First-principles data

When Si–O bond cleavage by aqueous H₂PO₄⁻ in the low-k organosilicate cluster model Si(CH₃)₂(OH)-OSi(OH)₃ (3 further explicit waters, etchant at 1 mol/L, associative path) is calculated with B3LYP-D4/C-PCM (remark: this method missed its lab check; a lower path may exist), the rise in G at 25 °C evaluated between the same two points as the ωB97M-V barrier is 117.2 kJ mol⁻¹.

When the wet-etch step in which H₃PO₄ in water breaks the Zn-Te bond of the ZnTe cluster model Zn(OH)(H₂O)₂-TeH (3 further explicit waters, etchant at 1 mol/L, a path on which the metal first binds the new group) is calculated with B3LYP-D4/C-PCM (remark: this method missed its lab check; the metal has fewer neighbors than in many solids, so may react far more easily than its film; the metal may hold too few waters; ωB97M-V's barriers on metals are below measured ones), the rise in G at 25 °C evaluated between the same two points as the ωB97M-V barrier is 56.9 kJ mol⁻¹.